Calculated properties

At the r2SCAN meta-GGA level, PaLuO4 (space group P4/mmm) shows a magnetic moment of 0.00 μ_B/atom.
According to r2SCAN meta-GGA, V3Co20B6 (space group Fm-3m) has a magnetic moment of 0.74 μ_B/atom.
At the r2SCAN meta-GGA level, Ta2GaC MAX phase (space group P63/mmc) shows a magnetic moment of 0.00 μ_B/atom.
At the r2SCAN meta-GGA level, Ba2Rb2O3 (space group R-3m) shows a magnetic moment of 0.00 μ_B/atom.
At the r2SCAN meta-GGA level, Ti4CrCuGe5 (space group I222) shows a magnetic moment of 0.00 μ_B/atom.
At the LAK level, MgSrSi (space group Pnma) shows a magnetic moment of 0.00 μ_B/atom.
At the r2SCAN meta-GGA level, RuNa4O4 (space group P-1) shows a magnetic moment of 0.00 μ_B/atom.
According to r2SCAN meta-GGA, Ni9SiSb2 (space group P4/mmm) has a magnetic moment of 0.00 μ_B/atom.